Computed values

In2SeS (space group P2/m) / hybrid DFT (HSE06) / computed bandgap 2.07 eV